| compound | system | functional | remark | log10 of the rate constant for desorption in s⁻¹ at 200 °C | log10 of the rate constant for desorption in s⁻¹ at 300 °C | log10 of the rate constant for desorption in s⁻¹ at 400 °C |
|---|---|---|---|---|---|---|
| adsorbed NO on Al/Ru-terminated RuAl(110) | - | detailed balance with unit sticking on optB88-vdW//rev-vdW-DF2 | the same calculation in rev-vdW-DF2 missed its lab check on binding energies | -12.8 | -7.8 | -4.3 |
| AlCpI2 adsorbed on Al/Cu-terminated η2-CuAl(001) (axes b < c < a) | - | detailed balance with unit sticking on rev-vdW-DF2 | this method missed its lab check on binding energies; an adsorbate's ring lies on the surface, and has nearly left its metal | -9.2 | -4.2 | -0.8 |
| adsorbed AlH3 on Al-terminated NiAl(100) | - | detailed balance with unit sticking on RPBE//rev-vdW-DF2 | the same calculation in rev-vdW-DF2 missed its lab check on binding energies | -7.5 | -3.3 | -0.3 |
| HI adsorbed on Mo/Si-terminated tetragonal MoSi2(110) | - | detailed balance with unit sticking on optB88-vdW//rev-vdW-DF2 | the same calculation in rev-vdW-DF2 missed its lab check on binding energies | 6.8 | 8.1 | 9.0 |
| C6H6–TiSi2(131) adsorption system (Strukturbericht C54 substrate, Si/Ti termination, Miller indices in the a < b < c setting) | - | detailed balance with unit sticking on optB88-vdW//rev-vdW-DF2 | the same calculation in rev-vdW-DF2 missed its lab check on binding energies | 2.4 | 4.9 | 6.6 |
| Al(N(CH3)2)2(Me-amd) adsorbed on Al/Cu-terminated θ-CuAl2(101) | Me-amd: N,N'-dimethylacetamidinate | detailed balance with unit sticking on optB88-vdW//rev-vdW-DF2 | the same calculation in rev-vdW-DF2 missed its lab check on binding energies | -1.6 | 2.6 | 5.5 |
| SiHCl3 on the (100) surface of rhodium | - | detailed balance with unit sticking on r2SCAN+rVV10//rev-vdW-DF2 | the same calculation in rev-vdW-DF2 missed its lab check on binding energies; some starts fell apart, so it may be short-lived | 7.2 | 8.7 | 9.6 |
| adsorbed AlI3 on Al-terminated Ni2Al3(10-11) | - | detailed balance with unit sticking on rev-vdW-DF2 | this method missed its lab check on binding energies; some starts fell apart, so it may be short-lived | -13.2 | -8.0 | -4.3 |